Calculated properties

Task: estimate the DFT (r2SCAN) result for Mn$_{3}$Ni$_{5}$ (#65).
Answer: bare plasma frequency ω$_{pl}$ 3.62 eV, RMS Fermi velocity 3.03 ×10⁵ m/s, ρλ 13.6 ×10⁻¹⁶ Ω m², minimum plasma frequency 3.29 eV, largest principal plasma frequency 3.79 eV and resistivity–mean free path product along the best axis 11.1 ×10⁻¹⁶ Ω m²

Task: estimate the DFT (r2SCAN) result for α-PdBi2 (C2/m).
Answer: bare plasma frequency ω$_{pl}$ 4.69 eV, RMS Fermi velocity 7.69 ×10⁵ m/s, ρλ 18.0 ×10⁻¹⁶ Ω m², minimum plasma frequency 4.05 eV, largest principal plasma frequency 5.04 eV and resistivity–mean free path product along the best axis 15.7 ×10⁻¹⁶ Ω m²

Task: estimate the DFT (r2SCAN) result for Y$_{2}$Pt$_{3}$GaSn$_{4}$ (#115).
Answer: bare plasma frequency ω$_{pl}$ 3.98 eV, RMS Fermi velocity 7.27 ×10⁵ m/s, ρλ 24.2 ×10⁻¹⁶ Ω m², minimum plasma frequency 2.36 eV, largest principal plasma frequency 4.58 eV and resistivity–mean free path product along the best axis 19.3 ×10⁻¹⁶ Ω m²

Task: estimate the DFT (r2SCAN) result for ZrP (Fm-3m).
Answer: bare plasma frequency ω$_{pl}$ 6.72 eV, RMS Fermi velocity 8.40 ×10⁵ m/s and ρλ 9.46 ×10⁻¹⁶ Ω m²

Task: estimate the DFT (r2SCAN) result for Ru$_{2}$ZnSi (#63).
Answer: bare plasma frequency ω$_{pl}$ 5.57 eV, RMS Fermi velocity 4.33 ×10⁵ m/s, ρλ 7.66 ×10⁻¹⁶ Ω m², minimum plasma frequency 5.19 eV, largest principal plasma frequency 5.84 eV and resistivity–mean free path product along the best axis 6.90 ×10⁻¹⁶ Ω m²

Task: estimate the r²SCAN+rVV10 result for Cu(O$_{2}$)F (#20).
Answer: bare plasma frequency ω$_{pl}$ 1.12 eV, RMS Fermi velocity 2.03 ×10⁵ m/s, ρλ 83.2 ×10⁻¹⁶ Ω m², minimum plasma frequency 1.01 eV, largest principal plasma frequency 1.21 eV and resistivity–mean free path product along the best axis 64.5 ×10⁻¹⁶ Ω m²

Q: What does DFT (r2SCAN) give for Sr$_{2}$NiSn$_{3}$ (#69)?
A: The bare plasma frequency ω$_{pl}$ is 2.94 eV, the RMS Fermi velocity is 4.49 ×10⁵ m/s, the ρλ is 27.0 ×10⁻¹⁶ Ω m², the minimum plasma frequency is 2.04 eV, the largest principal plasma frequency is 3.43 eV and the resistivity–mean free path product along the best axis is 20.5 ×10⁻¹⁶ Ω m².

Q: What does DFT (r2SCAN) give for Pd$_{14}$PtZn (#123)?
A: The bare plasma frequency ω$_{pl}$ is 4.97 eV, the RMS Fermi velocity is 3.41 ×10⁵ m/s, the ρλ is 8.66 ×10⁻¹⁶ Ω m², the minimum plasma frequency is 4.60 eV, the largest principal plasma frequency is 5.14 eV and the resistivity–mean free path product along the best axis is 8.23 ×10⁻¹⁶ Ω m².

Task: estimate the DFT (r2SCAN) result for CaGe$_{2}$ (#164).
Answer: bare plasma frequency ω$_{pl}$ 1.53 eV, RMS Fermi velocity 4.03 ×10⁵ m/s, ρλ 97.0 ×10⁻¹⁶ Ω m², minimum plasma frequency 1.50 eV, largest principal plasma frequency 1.57 eV and resistivity–mean free path product along the best axis 94.8 ×10⁻¹⁶ Ω m²

Q: What does r²SCAN+rVV10 give for RbLiTlSe$_{2}$ (#12)?
A: The bare plasma frequency ω$_{pl}$ is 2.96 eV, the RMS Fermi velocity is 10.4 ×10⁵ m/s, the ρλ is 58.5 ×10⁻¹⁶ Ω m², the minimum plasma frequency is 0.11 eV, the largest principal plasma frequency is 5.11 eV and the resistivity–mean free path product along the best axis is 19.5 ×10⁻¹⁶ Ω m².

Q: What does DFT (r2SCAN) give for TaFeCoZn (F-43m)?
A: The bare plasma frequency ω$_{pl}$ is 2.53 eV, the RMS Fermi velocity is 2.72 ×10⁵ m/s and the ρλ is 22.9 ×10⁻¹⁶ Ω m².

Q: What does DFT (r2SCAN) give for Ti$_{2}$Co$_{4}$Al$_{3}$ (#164)?
A: The bare plasma frequency ω$_{pl}$ is 2.79 eV, the RMS Fermi velocity is 2.87 ×10⁵ m/s, the ρλ is 19.7 ×10⁻¹⁶ Ω m², the minimum plasma frequency is 2.63 eV, the largest principal plasma frequency is 2.86 eV and the resistivity–mean free path product along the best axis is 18.7 ×10⁻¹⁶ Ω m².